DFT results

- C [Fd-3m], B on C's site next to S on C's site, charge 0, spin 1/2, about Cs symmetry, nucleus: C with 4 C at 1.53 to 1.56 Å, 2.47 Å from the atom with the most spin, mean of 2 alike: r²SCAN on HSE06 geometries (remark: in a test radical the isotropic part was over 25% off the all-electron value) carbon-13 contact hyperfine coupling 45.5 MHz, ¹³C anisotropic hyperfine parameter b (A∥ = a + 2b) 0.83 MHz